DFT results

r2SCAN+rVV10 predicts that a neutral aluminum antisite on the manganese site (Al_Mn) in Mn2AgAl3 (P4/mmm) (supercell size: 24 atoms, reference: pure elements) (remark: doubtful: it includes the strain energy of another functional's geometry) has a ΔE_f of 0.7 eV.
HSE06 hybrid DFT predicts that a neutral vacancy on the hafnium sublattice (V_Hf) in B33 HfPt (Cmcm) (24-atom supercell, Hf-rich conditions) (remark: doubtful: it includes the strain energy of another functional's geometry) has a ΔE_f of 4.3 eV.
rVV10 gives a neutral vacancy on the oxygen sublattice (V_O) (site 6 of 8) in CdSn6ZnO8 (Pm) (supercell size: 32 atoms, reference: pure elements) a ΔE_f of 2.7 eV.
r2SCAN meta-GGA predicts that a neutral vacancy on the aluminum sublattice (V_Al) (site 1 of 4) in ordered Sr0.75Ca0.25Al2 (P3m1) (supercell size: 36 atoms, reference: pure elements) has a ΔE_f of 1.3 eV.